Computed values

LaFeTeO6 (P-31c, no. 163) / r2SCAN+U / band gap pressure coefficient: 1.6 meV/GPa / calculated band gap volume deformation potential: -0.22 eV / calculated slope of the minimum direct gap vs. ln(V/V_0): -0.23 eV / volume scaling exponent of the magnetic moment: 0.02 / B: 137 GPa